r2SCAN+D3(BJ) run on SbN2Te2 (space group #2), neutral vacant Sb site, 35 atoms per supercell, pure elements as reference finished: formation energy = 0.51 eV
GGA-PBEsol run on PtTeCl2, neutral vacant Te site in a sheet, 32 atoms per supercell (remark: doubtful) finished: ionization potential = 6.65 eV
PBEsol+DMFT run on TiAlN (space group I-4m2), (100) surface, 4.2 Å film finished: largest lasting moment of a d shell in the paramagnet = 0.703 μB, largest instantaneous moment of a d shell = 1.646 μB, mass enhancement of the quasiparticles = 1.936
PET-OMAD-S (machine-learned potential) run on Mg2ZrIr3 (space group #65) finished: volume = 15.5 Å³/atom
GAM run on AgAl6 (space group #12) finished: density of states within about 0.4 eV of the Fermi level = 0.363 states/eV per atom
MACE-MPA-0 (machine-learned potential) run on Ni4Zn(110) surface (space group #87), 11.8 Å slab finished: surface energy = 2.74 J/m2
HSE run on HfCu2In (space group #225) (remark: doubtful: it includes the strain energy of another functional's geometry) finished: formation energy = -0.21 eV/atom
PET-MAD-S 1.6 (machine-learned potential) run on ScNiAl4 (space group #11), Hg on the Al site (4-fold site), sublattice concentration 1/16 finished: substitution energy = 1.24 eV